First-principles data

| formula | space group | case | theory | remark | result |
|---|---|---|---|---|---|
| orthorhombic MgCd3Te2Se2 | No. 35 | - | PBEsol+D3(BJ) | - | volume 30.2 Å³ per atom |
| tetragonal SrPdGe3 | No. 107 | Cu_Pd, 1 of 5 replaced | optB86b-vdW | - | density of states within about 0.4 eV of the Fermi level 0.321 states/eV per atom |
| orthorhombic BaCaGe | No. 62 | Bi_Ca, 1 of 8 replaced | hybrid DFT (HSE06) | - | computed gap between filled and empty levels 0.000 eV |
| monoclinic IrRuPt8Ni2Si8 | No. 6 | - | PET-OMat-S (machine-learned potential) | - | shear modulus (Hill average) 66.05 GPa; Young's modulus (Hill average) 178.2 GPa; highest zone-centre vibration of the computed cell 387.1 cm⁻¹; energy of mixing from RuPt4NiSi4 and IrPt4NiSi4 in the Amm2 structure -2.795 meV/atom; Poisson's ratio (Hill average) 0.349; longitudinal speed of sound in a polycrystal 4.755 km/s |
| tetragonal Mg14InSn | No. 123 | N_i^{×}, vs. pure elements, 32 atoms/cell | hybrid DFT (HSE06) | doubtful: it includes the strain energy of another functional's geometry | formation energy -1.30 eV |
| tetragonal LaCu3Ga4 | No. 123 | V_Cu^{×} (5-fold site), 32 atoms per supercell | hybrid DFT (HSE06) | - | density of states within about 0.4 eV of the Fermi level 0.362 states/eV per atom |
| monoclinic KPbF2Br | No. 15 | Ba_K, 1 of 6 replaced | DFT (r2SCAN) | - | lattice constant a 5.963 Å; lattice constant b 13.48 Å; lattice constant c 5.799 Å; mean distance from the doped site to its 4 nearest neighbours 2.610 Å; change in volume per atom 2.814 % |
| A15 Nb3Sn | Pm-3n | Cr substituting for Nb, 1 in 24 | MS-B86bl | doubtful: it includes the strain energy of another functional's geometry | substitution energy 0.77 eV |
| Pd6ZnSi | I4/mmm | (100) surface, 10.1 Å film | hybrid DFT (HSE06) | - | work function 4.88 eV |
| trigonal TaWN2(11-20) | No. 156 | d_slab = 7.5 Å | HSE03 | doubtful: the gap is so narrow that the bands may be crossed or inverted | computed band gap 0.11 eV |
| cubic Na3AuIn2 | No. 227 | In_Au^{×}, 24 atoms per supercell | GAM | - | density of states within about 0.4 eV of the Fermi level 0.381 states/eV per atom |
| orthorhombic UB2C(001) | No. 51 | d_slab = 12.2 Å | DFT (r2SCAN) | - | mean distance to the nearest neighbour 1.735 Å; distance between the film's outermost nuclei 10.78 Å; shortest distance between two atoms 1.473 Å |